First-principles data

| Crystal | Symmetry | System | Method | Remark | Result |
|---|---|---|---|---|---|
| B-Ta2O5 | - | Y dopant on a Ta site | HSE | - | distance from the Y atom to its nearest neighbour, O (charge 0) 2.08 Å; displacement of the Y atom from the lattice site (charge 0) 0.34 Å; distance from the Y atom to its nearest neighbour, O (charge -1) 2.11 Å; displacement of the Y atom from the lattice site (charge -1) 0.16 Å; distance from the Y atom to its nearest neighbour, O (charge -2) 2.09 Å; displacement of the Y atom from the lattice site (charge -2) 0.09 Å |
| nitrided SiO2 film on the Si(001) substrate | - | N dangling bond (backed by two Si) with Se in place of the N (charge 0; 2.1 Å into the amorphous SiO2 from the interface; nearest its centre are Se at 0.0 Å, Si at 2.2 Å and Si at 2.2 Å) in a stack | PBEsol on HSE06 geometries | atoms' shifts narrowly missed their lab check; one small model of the interface | initial-state O 1s binding-energy shift caused by the defect (mean over 2 atoms 3.2 Å from the defect's centre, the lower in value of 2 sorts there) 0.14 eV; initial-state O 1s binding-energy shift caused by the defect (mean over 2 atoms 3.2 Å from the defect's centre, the higher in value of 2 sorts there) 0.21 eV; initial-state O 1s binding-energy shift caused by the defect (mean over 2 atoms 3.3 Å from the defect's centre) 0.02 eV; initial-state Si 2p binding-energy shift caused by the defect (one atom 3.4 Å from the defect's centre) -0.05 eV; initial-state Si 2p binding-energy shift caused by the defect (one atom 3.5 Å from the defect's centre) -0.04 eV; initial-state Si 2p binding-energy shift caused by the defect (one atom 3.6 Å from the defect's centre) 0.07 eV |
| *CH3I → *CH3 + *I on the N/Ti-terminated TiN(100) facet | - | - | RPBE//rev-vdW-DF2 | - | energy of the transition state relative to the gas-phase reactant 0.48 eV |
| H adatom on the Mo(110) surface with an initial (CH3)3CN areal density of 2.9 nm⁻² | - | 1.75 nm² cell | rev-vdW-DF2 | - | net Bader charge on the adsorbate -0.46 e; work function change on adsorption 0.00 eV; highest harmonic wavenumber of the adsorbate 1198 cm-1 |
| amorphous In-Zn oxide (In:Zn = 1:5) | - | Zn atom (bonded to 4 O at 1.87 to 2.01 Å), defect-free, quenched sample 1 | r2SCAN with semicore states | such values missed their lab check; a learned potential made the glass | quadrupole coupling C_Q of ⁶⁷Zn -19.8 MHz |
| Ge(100) 2×1 with both atoms of every dimer bearing one Br | - | etch step (*Ge)2(*GeBr)GeBr → the surface without it + GeBr2(g) (GeBr2 leaving, with its neighbour's Br), 1.28 nm² cell | r2SCAN+rVV10 | this method missed its lab check on barriers; for the first to leave a perfect terrace | activation barrier 3.08 eV; reverse barrier (from the adsorbed products) 0.14 eV; overall barrier (largest rise from any state to a later one, desorption included) 3.81 eV |
| the gas-phase reaction BiF3 → BiF2 + F | - | - | PBE0-D3(BJ) | - | Bi-F distance to the leaving ligand in the reactant 1.986 Å; total Wiberg-Mayer bond order to the leaving ligand 0.65; relaxed force constant of the bond that breaks 351 N/m; Bader charge on the leaving ligand in the reactant -0.69 e; electronic dissociation energy to unrelaxed fragments 447 kJ/mol |
| amorphous InGaZnO4 (quenching rate = 3 K/ps) with one O atom replaced by N | - | at an O site originally bonded to Ga at 1.84 Å, In at 2.06 Å, In at 2.12 Å | HISS | a learned potential made the glass; not checked against measurements, and a related check on crystals missed; a single hole may be bound too weakly; one site in one model | transition level below conduction band (+1/0) 1.88 eV; transition level below conduction band (0/-1) 1.23 eV; transition level above valence band (+1/0) 1.71 eV; transition level above valence band (0/-1) 2.36 eV |
| 180° domain boundary on (10-10) in wurtzite GaN | - | the zigzag inversion boundary IDB*, at +3% biaxial strain across the polar axis | HSE06 on r2SCAN+rVV10 geometries | not checked against measurements | wall energy 260.7 mJ/m²; barrier for the whole wall to move one step 445.0 mJ/m² |
| amorphous WO3, OH coverage 4.1 nm⁻² (native WOx model) | - | bis(tert-butylimido)bis(dimethylamido)molybdenum adsorbed, 1.46 nm² cell | r2SCAN+rVV10 | one patch of a glass that a learned potential made | change in the cell's dipole moment on adsorption (positive if its positive end points outward) 0.79 e Å; zero-point correction to the adsorption energy 0.12 eV; harmonic entropy of adsorption (250 °C, 1 bar) -266 J/(mol K) |
| clean SnO2(110) (rutile) | - | reaction Sn(HCOO)3* + HCOOH(g) → Sn(HCOO)4* + H* (on O) at a top Sn atom (originally bonded to 5 O), 1.29 nm² cell | RPBE//r2SCAN+rVV10 | not checked against measurements; a state may be metastable; sensitive to the slab's thickness; the last uptake includes an O atom's return to its site | reaction energy of the ligand's uptake 0.48 eV |
| amorphous In-Ga-Zn-O (In:Ga:Zn = 1:2:1) | - | Zn atom (neighbours O at 1.92, 1.94, 2.05 and 2.23 Å; nearest metal Zn at 2.90 Å; 2.14 Å from the defect) at an O vacancy (charge +1; the missing O was bonded to 1 In, 1 Ga and 1 Zn; nearest metals Ga at 1.9 Å, In at 2.1 Å, Zn at 2.1 Å, Zn at 3.4 Å and Ga at 3.5 Å) | r²SCAN | not checked against measurements; a learned potential made the glass; the isotropic part lacks core polarization; this form is never the stable one in HSE06 | isotropic ⁶⁷Zn hyperfine coupling 27.3 MHz; principal ⁶⁷Zn hyperfine value (smallest in size) 25.1 MHz; principal ⁶⁷Zn hyperfine value (middle in size) 26.0 MHz; principal ⁶⁷Zn hyperfine value (largest in size) 31.0 MHz |
| amorphous In-Ga oxide (In:Ga = 3:1) | - | O atom (bonded to 4 In at 2.19 to 2.36 Å), defect-free, quenched sample 1 | r2SCAN with semicore states | such values missed their lab check; a learned potential made the glass | quadrupole coupling C_Q of ¹⁷O -1.76 MHz |
| amorphous In-Ga-Zn-O (In:Ga:Zn = 3:1:2) | - | O atom (bonded to 2 In and 1 Ga; 3.14 Å from the defect) at interstitial H (charge -1; as H on metal; nearest metals Zn at 1.6 Å, Zn at 1.7 Å, Ga at 3.1 Å, In at 3.3 Å and In at 3.3 Å) | HSE06 on r2SCAN geometries | such values missed their lab check; a learned potential made the glass; usually not the lowest form at this charge | quadrupole coupling C_Q of ¹⁷O 5.44 MHz |
| amorphous In-Zn-O with In:Zn = 1:3 | - | In atom (neighbours O at 2.11, 2.18, 2.19 and 2.27 Å; nearest metal Zn at 3.01 Å; 2.17 Å from the defect) with the most spin in its sphere at an O vacancy (charge +1; the missing O was bonded to 2 In and 1 Zn; nearest metals Zn at 1.8 Å, In at 2.2 Å, In at 2.3 Å, Zn at 3.2 Å and Zn at 3.3 Å) | r²SCAN | a learned potential made the glass; it may ionize in a larger cell; this form is never the stable one in HSE06 | net s spin on the atom (in its PAW sphere) 0.111 electrons; net p spin on the atom (in its PAW sphere) 0.066 electrons; net d spin on the atom (in its PAW sphere) 0.002 electrons |
| CCHCO* on Ru(0001) | - | - | optB88-vdW//rev-vdW-DF2 | the same calculation in rev-vdW-DF2 missed its lab check | formation energy (against CH4(g), H2O(g) and H2(g)) 3.17 eV |
| single Ir adatom on fcc Co(111) | - | - | transition-state theory on RPBE | the same calculation in r2SCAN+rVV10 missed its lab check on barriers | rate per path of hopping in the easiest direction (25 °C) 4.7e+09 s⁻¹; rate per path of hopping in the easiest direction (100 °C) 1.6e+10 s⁻¹; rate per path of hopping in the easiest direction (250 °C) 6.2e+10 s⁻¹ |
| MoO2(HCl)(NH) adsorbed on the Mo/N-terminated (001) surface of β-Mo2N | - | - | rev-vdW-DF2 | this method missed its lab check; some starts fell apart, so it may be short-lived | formation energy (against Mo(s), HCl(g), NH3(g), H2O(g) and H2(g)) -2.80 eV |
| formation of [Cu(C6H4NO2)(H2O)] and 3 H2O from [Cu(H2O)4]⁺ and C6H4NO2⁻ in aqueous solution | - | ligand, in any protonation state: picolinate | PBE0-D3(BJ)/SMD//B3LYP-D4 with 12 explicit outer waters | the same calculation in ωB97M-V/SMD missed its lab check; the method's mean absolute error on like measurements is 2.2 log units | log10 of the binding constant at 25 °C 7.3 |
| gas-phase ion-pair formation e⁻ + MoCp(CO)3 → MoCp(CO)2⁻ + CO⁺ + e⁻ | - | - | PBE0-D3(BJ)//ωB97X-D3(BJ) | not checked against measurements | thermochemical threshold energy at 0 K 14.60 eV |
| single O dopant replacing a host atom 2.3 Å under the Pd(111) surface | - | O relaxes off the site | rev-vdW-DF2 | this method missed its lab check on pure metals | substitution energy (O taken from gaseous H2O minus H2, Pd returned to solid Pd) 3.17 eV; segregation energy (from the like site 4.5 Å deep, negative if this site is favored) -0.18 eV |
| Al-doped rutile TiO2 with 1 Al replacing Ti and 1 interstitial H per 8 formula units | - | lowest arrangement found, (110) film clamped to the lattice of IrO2, space group P1, the ideal rutile cell's axes a ≤ b | DFT-LDA | not checked against measurements | lattice constant a 4.392 Å; lattice constant b 4.488 Å; lattice constant c 3.140 Å; volume per formula unit 30.93 Å³; largest deviation of a cell angle from 90° 0.7 degrees |
| β-Si3N4 | #176 | interstitial H, charge 0, spin 1/2, about C3h symmetry, nucleus: Si with 4 N at 1.73 to 1.74 Å, 2.68 Å from the atom with the most spin, mean of 3 alike | HSE | this charge is never the stable one; the isotropic part lacks core polarization | principal ²⁹Si hyperfine value (smallest in size) -1.89 MHz; principal ²⁹Si hyperfine value (middle in size) -2.03 MHz; principal ²⁹Si hyperfine value (largest in size) -3.42 MHz |
| substitutional N at the O site in a-InGaZnO with In:Ga:Zn = 1:4:1 | - | charge 0, with N bonded to Zn at 1.97 Å, Ga at 2.00 Å, Zn at 2.02 Å, In at 2.17 Å | r²SCAN | a learned potential made the glass | Bader charge of that N -1.23 e |
| LaF3(0001) facet | - | ligand transfer F* + TiCl4 → Cl* + TiFCl3, which hands Cl to a top La atom (originally bonded to 9 F), 1.33 nm² cell | r2SCAN+rVV10 | other bonds change too; the saddle may be that of another motion | zero-point correction to the activation barrier (from the adsorbed state) 0.00 eV; zero-point correction to the transition-state energy (relative to the separated reactants) 0.03 eV |
| vacancy-compensated Al-doped Pca2₁ HfO2, Al on 6.25% of cation sites and vacancies on 1.56% of O sites | - | (001) film at +1% biaxial strain, one quasi-random Hf30Al2O63 cell, uniform polarization reversal through the tetragonal structure | r2SCAN+rVV10 | the tetragonal structure is no minimum here, so the path may pass by others | mean travel of the anions relative to the cations 0.449 Å; effective charge of an anion over its travel -1.91 e |
| gas-phase reaction [SnBr2]2 → 2 SnBr2 | - | - | r2SCAN-D4//PBE0-D3(BJ) | - | dissociation enthalpy at 298 K 104.8 kJ/mol |
| gas-phase reaction between SiH2Cl2 and CH3 yielding SiH2Cl and CH3Cl by abstraction | - | - | r2SCAN-D4//ωB97X-D3(BJ) | - | reaction enthalpy at 298 K 115.8 kJ/mol |
| fcc Rh Σ5 (310)[001] symmetric tilt grain boundary with Ag segregant | - | substituting for Rh, 4.38 solute atoms per nm² | LAK + Landauer transport | the same calculation in r2SCAN missed its lab check on pure metals' clean boundaries; the solute changed the boundary's structure; may not be converged | specific resistance added to the clean boundary's 0.071 fΩ m²; specific resistance 0.573 fΩ m²; mean electron reflection probability 57.7 %; Landauer conductance per area 1.007 ×10¹⁵ S/m² |
| zincblende InP | - | Ir dopant on an In site, net spin 2 μB at charge 0 and 3 μB at charge -1 | r²SCAN | the spin is unsure; from an extrapolated curve; such barriers missed their lab check, and real ones can be far lower | classical capture barrier from the configuration-coordinate curves (hole capture at charge -1) 1.26 eV |
| gaseous CoBr(CO)3⁺ | - | doublet, cation of: bromotricarbonylcobalt | ωB97X-D3(BJ) | a ground state's spin is unsure | Hirshfeld charge on the Co atom 0.29 e; Hirshfeld charge on the Br atom -0.02 e; least positive Hirshfeld charge on one carbonyl ligand 0.24 e; most positive Hirshfeld charge on one carbonyl ligand 0.26 e; Hirshfeld spin population on the Co atom 1.09; Hirshfeld spin population on the Br atom -0.06 |
| amorphous In-Ga-Zn oxide (In:Ga:Zn = 3:1:1) | - | O atom (bonded to 4 Zn; 2.81 Å from the defect) at an O vacancy holding two H (charge 0; as two H on metals; the missing O was bonded to 1 In and 3 Zn; nearest metals Zn at 1.9 Å, Zn at 2.1 Å, In at 2.1 Å, Zn at 2.8 Å and Zn at 3.3 Å) | r²SCAN | such values missed their lab check; a learned potential made the glass | quadrupole coupling C_Q of ¹⁷O 0.61 MHz; field-gradient asymmetry η 0.20 |